Computed values

W(110) (clean) vs. a-SiO2 (4.1 OH nm⁻²), initial uptake of tetrakis(dimethylamido)zirconium after the inhibitor bis(dimethylamino)dimethylsilane (100 Pa; a layer with a one-molecule gap in each cell wherever it stays), p_precursor = 10 Pa by transition-state theory on r2SCAN+rVV10 (no better than guessing on published processes) (remark: this method missed its lab check on sticking probabilities; first steps on ideal surfaces, not a film's selectivity; one patch of a glass that a learned potential made; the slab has a lower form; this approach missed its lab check on selectivity; uptake on SiO2 may be too high; uptake on W(110) may be too high) => log10 of the uptake rate on W(110) over that on SiO2 (150 °C) 0.0, log10 of the uptake rate on W(110) over that on SiO2 (250 °C) 0.0, log10 of the uptake rate on W(110) over that on SiO2 (350 °C) 0.0
breaking of the silicon-silicon bond in Si(SiH3)F2-SiH3 (a molecular model of silicon) by HF under aqueous conditions, 6 additional explicit waters, etchant concentration 1 mol/L, associative mechanism, alternative to the lowest-energy path located by ωB97M-V/SMD//B3LYP-D4 (remark: this method missed its lab check) => Gibbs energy barrier at 25 °C (largest rise from the reactants or any minimum reached first) 77.1 kJ/mol
Al0.25Ga0.75N(000-1) with adsorbed H, reaction Mg(C5H5)2(g) + H* → MgC5H5* + C5H6(g) (exchange with a surface group; the molecule's C atom bonds to the surface group's H atom, and the rest of the molecule stays on the surface) at a surface N atom, fractional H surface coverage 0.75, slab supercell with 1.04 nm² surface area per side by r2SCAN+rVV10 (remark: not checked against measurements; one random arrangement of the alloy) => adsorption energy before reaction (negative if bound) -0.80 eV, reaction energy (from the separated reactants to the separated products) 0.01 eV, reaction energy (from the separated reactants to the adsorbed products, before desorption) 0.36 eV
MoOCl4 adsorbed on Mo(110) precovered with 5.3 Cl per nm², 1.12 nm² cell by rev-vdW-DF2 (remark: this method missed its lab check on clean surfaces; the layer rearranges into a higher form than its reference, and a lower one may exist; it may split as it lands; an adsorbed state may be short-lived) => change in adsorption energy from the clean surface (positive if weaker) 1.52 eV
HfO2(-111) (monoclinic, hydroxylated, terminal OH 2.3/nm², bridging OH 2.3/nm²), band of the bend of OH bonded to two Hf (the highest in wavenumber of 5 such; one mode per cell) at the reacting site after the step O-H* + HfI4 → O-HfI3* + HI, computational cell 1.3 nm² in area by rev-vdW-DF2 (remark: such values missed their lab check in r2SCAN+rVV10; the product may have lower forms) => harmonic wavenumber 1096 cm-1
NaPd3H2 [Cmmm], r2SCAN structure, axes c < a < b by r2SCAN+SOC => mean Fermi velocity 6.30 ×10⁵ m/s
gaseous Al(tBu)3, name: tris(tert-butyl)aluminium by B2GP-PLYP-D3(BJ)//ωB97X-D3(BJ) => vertical ionization energy 8.10 eV, adiabatic ionization energy 7.42 eV
La-doped polar orthorhombic ZrO2 (Pca2₁) with La on 6.25% of cation sites and charge-compensating vacancies on 1.56% of O sites, (111) film, 0% biaxial strain, Zr30La2O63 SQS cell, single domain, axis 1 = long axis, axis 3 ∥ P (fluorite reference) by DFT (LDA) (remark: not checked against measurements) => piezoelectric constant d33,f of a clamped film (along its normal) -2.59 pm/V
amorphous InGaZnO4 with a low mass density of 5.53 g cm⁻³, O atom (bonded to 1 In, 1 Ga and 1 Zn; to 1 In, 1 Ga and 2 Zn without the defect; 2.79 Å from the defect) at an O vacancy holding one H (charge -1; as H on metal; the missing O was bonded to 2 In and 1 Ga; nearest metals In at 1.4 Å, In at 2.1 Å, Ga at 2.7 Å, Ga at 3.2 Å and Zn at 3.2 Å) by HSE06 on r2SCAN geometries (remark: such values missed their lab check; a learned potential made the glass; it may ionize in a larger cell; metals trap two of the electrons, and in HSE06 such forms are almost never as stable as charge +1) => quadrupole coupling C_Q of ¹⁷O 5.29 MHz
Tl2Li5 [R-3m, #166], r2SCAN-relaxed structure by PBEsol + Boltzmann transport with a constant relaxation time (remark: the same calculation in r2SCAN missed its lab check on Hall coefficients for a constant mean free path; a component's sign depends on the scattering that is assumed) => ordinary weak-field Hall coefficient at 295 K (negative if electron-like) (field along a) -0.400 ×10⁻¹⁰ m³/C, ordinary weak-field Hall coefficient at 295 K (negative if electron-like) (field along c) 1.91 ×10⁻¹⁰ m³/C, ordinary weak-field Hall coefficient at 295 K (negative if electron-like) (averaged over directions) 0.371 ×10⁻¹⁰ m³/C
zinc-blende InAs [F-43m], O on As's site, charge +1 by DFT-r2SCAN => distance from O to In (the 3 nearest In) 2.23 Å, distance from O to In (the 4th nearest In) 3.40 Å
the aqueous equilibrium [Ca(H2O)9]²⁺ + C3H2O4²⁻ ⇌ [Ca(C3H2O4)(H2O)7] + 2 H2O, ligand, in any protonation state: malonate by LC-ωPBE-D3(BJ)/SMD//B3LYP-D4 with no outer waters (remark: the same calculation in ωB97M-V/SMD missed its lab check; the method's mean absolute error on like measurements is 8.8 log units) => log10 of the binding constant at 25 °C 10.6
aqueous [Pt(C5H7O2)(H2O)2]⁺, square planar, singlet, ligand bound by 2 carbonyl O; ligand, in any protonation state: acetylacetonate by B3LYP-D4/C-PCM with no outer waters => bond length from Pt to the ligand's carbonyl O 1.973 Å, bond length from Pt to water 2.082 Å
Ta on the Al site at the 180° domain boundary on the (21-30) plane in wurtzite AlN, an IDB* broken by a kink at every 2.5 cells, which steps forward by shifting these kinks along, carrying one defect of charge +2 on every 82 Å² of wall by PBEsol on r2SCAN+rVV10 geometries (remark: not checked against measurements; uncorrected for its images' field, which can attract the wall) => binding energy to the wall (positive if they attract) 0.107 eV, size of its energy difference between the two domains 0.000 eV
cluster of 4 Au atoms on Cu(111), minimum-energy surface-parallel geometry by r2SCAN+rVV10 => shortest Au-Au distance within the cluster 2.70 Å, shortest distance to a surface Cu atom 2.49 Å, net Bader charge on the cluster -1.00 e, net Hirshfeld spin moment on the cluster 0.0 μB, adhesion energy against the free cluster frozen in this shape (positive if bound) 8.41 eV
NO/ScSi(010) adlayer (Sc/Si-terminated substrate, cell axes c < a < b), slab area 1.16 × 10⁻¹⁴ cm² per cell by harmonic free energies on optB88-vdW//rev-vdW-DF2 (remark: not checked against measurements; rough, and ignores reactions; a lower bound, as no denser layer was counted) => equilibrium coverage (200 °C, under 10 Pa of NO) 8.6 per nm², equilibrium coverage (300 °C, under 10 Pa of NO) 8.6 per nm², equilibrium coverage (400 °C, under 10 Pa of NO) 8.6 per nm²
sinoite (Si2ON2), point defect P_O by r2SCAN with HSE06 band edges (remark: the carriers may be the host's own; a charge may not be stable; this method missed its lab check) => highest stable charge 3 e
dissociative electron attachment to gas-phase YCl2I yielding Cl⁻ and YClI by r2SCAN-D4//ωB97X-D3(BJ) (remark: not checked against measurements) => thermochemical threshold energy at 0 K 1.78 eV
Si3N4 in the amorphous state, reaction Si-N + HF → Si-F + H-N of one molecule with one Si-N bond, bond selected as typical, Si–N distance 1.74 Å, first shell of 4 N for the attacked Si and 3 Si for the leaving N, Si–N–Si angles involving the bond 93°, 145° by r2SCAN+rVV10 (remark: this method missed its lab check on reaction energies; a learned potential made the glass; the molecule splits at another bond first; the attacked bond doesn't fully break) => reaction energy (from the free gas and the empty glass, negative if favourable) 0.03 eV
the gas-phase reaction Y(acac)3 + H2O → Y(OH)(acac)2 + Hacac, acac: acetylacetonato by ωB97M(2)//PBE0-D3(BJ) (remark: not checked against measurements) => reaction enthalpy at 298 K 94.1 kJ/mol
Si3Ge:N (P-4m2, [N] = 7.5×10²⁰ cm⁻³, 2.08% of Si sites), ordered alloy, periodic array of neutral dopants, site beside 4 Si, at the undoped r2SCAN lattice, site symmetry m, no spin-orbit coupling by TASK on r2SCAN geometries (remark: not checked against measurements) => shift on doping of the lowest level into which the valence band edge splits (majority spin) -0.158 eV, spectral weight of the lowest level into which the valence band edge splits (majority spin) 12 %, shift on doping of the second-lowest level into which the valence band edge splits (majority spin) -0.104 eV, spectral weight of the second-lowest level into which the valence band edge splits (majority spin) 45 %, shift on doping of the third-lowest level into which the valence band edge splits (majority spin) 0.129 eV, spectral weight of the third-lowest level into which the valence band edge splits (majority spin) 31 %
CH3CCHCCH3 adsorbed on Al-terminated theta-CuAl2(001) by rev-vdW-DF2 (remark: this method missed its lab check) => formation energy (against CH4(g) and H2(g)) 4.26 eV
clean (0001) surface of ruthenium, reaction Hf(NMe2)4 → Hf(NMe2)3* + NMe2* (Hf(NMe2)4 = tetrakis(dimethylamido)hafnium) at a full inhibitor layer of HCOOH (bound by HCOOH → CHO2* + ½ H2; 7.6 per nm²), less one molecule per cell,, 1.57 nm² of surface per supercell by r2SCAN+rVV10 (remark: the inhibitors move aside, over an unknown barrier) => Bader charge of the reacting Ru atom at the transition state 0.08 e, Bader charge of the reacting Hf atom at the transition state 2.46 e, Bader charge of the reacting N atom at the transition state -1.07 e
amorphous In-Zn mixed oxide with a molar In-to-Zn ratio of 1:3, O atom (bonded to 2 In and 2 Zn; 2.81 Å from the defect) at an O vacancy holding two H (charge +2; as one H on metal and a hydroxyl; the missing O was bonded to 2 In and 2 Zn; nearest metals Zn at 1.8 Å, Zn at 2.3 Å, In at 2.5 Å, In at 2.6 Å and Zn at 2.8 Å) by LAK on r2SCAN geometries (remark: such values missed their lab check; a learned potential made the glass; the sign means little, as η is near 1) => quadrupole coupling C_Q of ¹⁷O -3.22 MHz